First-principles data

1. Bi₂CoY₆ (space group Imm2): r²SCAN+rVV10 total spin moment M_spin with spin–orbit coupling (SOC) 3.77 μB per formula unit
2. InAuPd₁₄ (space group Amm2): r²SCAN total spin moment M_spin with spin–orbit coupling (SOC) 2.82 μB per formula unit
3. Sc5Sb (space group Cmmm): r²SCAN total spin moment M_spin with spin–orbit coupling (SOC) 3.43 μB per formula unit
4. MgPd8Au2 (space group C2/m): r²SCAN total spin moment M_spin with spin–orbit coupling (SOC) 0.69 μB per formula unit
5. Np₃YBa₄O₁₂ (space group C2/m): r²SCAN total spin moment M_spin with spin–orbit coupling (SOC) 1.89 μB per formula unit
6. PtLaCa₂ (space group Cmcm): r²SCAN total spin moment M_spin with spin–orbit coupling (SOC) 0.43 μB per formula unit
7. Ba6AuN (space group P-31m): r²SCAN+rVV10 total spin moment M_spin with spin–orbit coupling (SOC) 1.66 μB per formula unit
8. Ba8Au2O (space group C2/m): r²SCAN+rVV10 total spin moment M_spin with spin–orbit coupling (SOC) 1.49 μB per formula unit
9. ZnIr₃Ni₄ (space group C2/m): r²SCAN total spin moment M_spin with spin–orbit coupling (SOC) 3.26 μB per formula unit
10. Ti₅Sb₃N (space group P6₃/mcm): r²SCAN total spin moment M_spin with spin–orbit coupling (SOC) 0.55 μB per formula unit
11. BiRuY₄ (space group C2/c): r²SCAN total spin moment M_spin with spin–orbit coupling (SOC) 0.39 μB per formula unit
12. NiSc₃Y₃Te₂ (space group P6̄2m): r²SCAN total spin moment M_spin with spin–orbit coupling (SOC) 0.60 μB per formula unit
13. Ta₄InSe₈ (space group F4̄3m): r²SCAN total spin moment M_spin with spin–orbit coupling (SOC) 0.00 μB per formula unit
14. Zn₂La₅Sb (space group I4/mcm): r²SCAN total spin moment M_spin with spin–orbit coupling (SOC) 0.65 μB per formula unit
15. Ba4AgBi (space group C2/c): r²SCAN total spin moment M_spin with spin–orbit coupling (SOC) 0.87 μB per formula unit
16. PaMn₂AgO₆ (space group R3): r²SCAN+U total spin moment M_spin with spin–orbit coupling (SOC) 8.00 μB per formula unit
17. Zn₈CuHf₃ (space group R3m): r²SCAN total spin moment M_spin with spin–orbit coupling (SOC) 1.85 μB per formula unit
18. Ce₄N₂Te₂S (space group C2/m): r²SCAN total spin moment M_spin with spin–orbit coupling (SOC) 3.85 μB per formula unit
19. Ag6AuF12 (space group P-1): r²SCAN total spin moment M_spin with spin–orbit coupling (SOC) 1.04 μB per formula unit
20. TaRu5Ga4 (space group P4/mmm): r²SCAN total spin moment M_spin with spin–orbit coupling (SOC) 0.35 μB per formula unit
21. Yb2GaPO6 (space group I4/m): r²SCAN total spin moment M_spin with spin–orbit coupling (SOC) 0.14 μB per formula unit
22. Ga₂IrTi₃ (space group P4/mmm): r²SCAN total spin moment M_spin with spin–orbit coupling (SOC) 0.38 μB per formula unit
23. AuBa₆As (space group P3̄1c): r²SCAN total spin moment M_spin with spin–orbit coupling (SOC) 0.22 μB per formula unit
24. Y₆CTe₂ (space group P2₁/c): r²SCAN+rVV10 total spin moment M_spin with spin–orbit coupling (SOC) 1.40 μB per formula unit
25. Pd₂Sr₃RaO₄F₄ (space group P4mm): r²SCAN total spin moment M_spin with spin–orbit coupling (SOC) 0.17 μB per formula unit
26. Fe2Sb3Se (space group Pm): r²SCAN total spin moment M_spin with spin–orbit coupling (SOC) 0.10 μB per formula unit
27. Ba₆Sb₂AsSe (space group P2₁/c): r²SCAN+rVV10 total spin moment M_spin with spin–orbit coupling (SOC) 0.96 μB per formula unit
28. U₂CeRb₃O₉ (space group P3m1): r²SCAN+U total spin moment M_spin with spin–orbit coupling (SOC) 0.94 μB per formula unit
29. TaNb₃P₆O₂₄ (space group R3): r²SCAN total spin moment M_spin with spin–orbit coupling (SOC) 1.99 μB per formula unit
30. Ni₂Sc₆Te (space group Immm): r²SCAN total spin moment M_spin with spin–orbit coupling (SOC) 0.50 μB per formula unit
31. Au₃MoTi₄ (space group P4/mmm): r²SCAN total spin moment M_spin with spin–orbit coupling (SOC) 2.91 μB per formula unit
32. Y4Sn2Sb (space group I-42d): r²SCAN total spin moment M_spin with spin–orbit coupling (SOC) 1.02 μB per formula unit